Simulation summary

compound & system & method & remark & O 1s binding energy shift without final-state effects, relative to the O average in the defect-free film [eV] & change in the atom's initial-state O 1s binding energy on introducing the defect [eV] \\
\hline
InGaZnO4 (amorphous, quench rate = 3 K/ps) & O atom (bonded to 3 Ga; 2.66 Å from the defect) at interstitial H (charge +1; as a hydroxyl; nearest metals Ga at 2.3 Å, Ga at 2.6 Å, In at 2.8 Å, In at 3.1 Å and In at 3.1 Å) & r2SCAN & not checked against measurements; a learned potential made the glass; without the cell's charged background, about 0.2 eV higher per unit of positive charge; with the core hole its sign may differ & 0.47 & 0.14 \\